At the HSE level, Be3CoS4 [Pmn2_1] shows a calculated least direct gap of 3.44 eV. According to r²SCAN, the (001) surface of CsSnBi [Pnma] has an ionization potential of 3.5 eV. According to r²SCAN, Al2LiPS2 [Pnnm] has a lattice thermal conductivity along a at 300 K by the Boltzmann equation in r2SCAN of 7.33 W/(m K), a lattice thermal conductivity along b at 300 K by the Boltzmann equation in r2SCAN of 20.21 W/(m K), a lattice thermal conductivity along c at 300 K by the Boltzmann equation in r2SCAN of 31.89 W/(m K), a free path beyond which half of the heat is carried at 300 K by the Boltzmann equation in r2SCAN of 99.8 nm, a mean lattice thermal conductivity with one isotope of each element at 300 K by the Boltzmann equation in r2SCAN of 20.19 W/(m K) and a share of the heat-carrying phonons' scattering that is by four-phonon collisions at 300 K by the Boltzmann equation in r2SCAN of 11.1 %. At the r²SCAN level, the (001) surface of orthorhombic AgSCN [Pnnm] shows an ionization potential of 5.9 eV. According to r²SCAN+U, MnNiO6Tl2 [R3] has a density of 8.72 g/cm³ and an energy above competing phases of 74 meV/atom. According to r²SCAN, Be2O4Si [I-4] (temperature: 300) has a lattice thermal conductivity along c at 300 K by the Boltzmann equation in r2SCAN of 78.00 W/(m K). At the vdW-DF3-opt2 level, STa [P-6m2] shows an energy of formation of -0.8 eV per atom. According to HSE, AsGeKMg3 [P4/nmm] has a calculated least direct gap of 1.18 eV. At the HSE level, Hf2In6Li6Ni8Pb2TiZr5 [Cm] shows an energy of formation of -0.4 eV per atom. According to HSE, Be3Se4Zn [R3m] has a calculated band gap of 3.1 eV. At the rev-vdW-DF2 level, ZnH2 [Cmce] shows a volume of 11 Å³ per atom. According to Boltzmann equation in PET-OMat, on a structure that the potential relaxed and DFT didn't, HfO2 [Pca2_1] (temperature: 300) has a share of the lattice thermal conductivity that is tunnelling between modes at 300 K by the Boltzmann equation in a learned potential of 4.92 %, a share of the heat-carrying phonons' scattering that is by four-phonon collisions at 300 K by the Boltzmann equation in a learned potential of 3.6 %, a free path beyond which half of the heat is carried at 300 K by the Boltzmann equation in a learned potential of 28.2 nm, a lattice thermal conductivity along a at 300 K by the Boltzmann equation in a learned potential of 8.28 W/(m K), a lattice thermal conductivity along b at 300 K by the Boltzmann equation in a learned potential of 8.27 W/(m K) and a lattice thermal conductivity along c at 300 K by the Boltzmann equation in a learned potential of 8.78 W/(m K). In experiments on HfO2 (phase not stated), the thermal conductivity is 1.7 W/(m K) (typical insulator ceramic) and the thermal conductivity is 1.14 W/(m K) (298 to 698 K).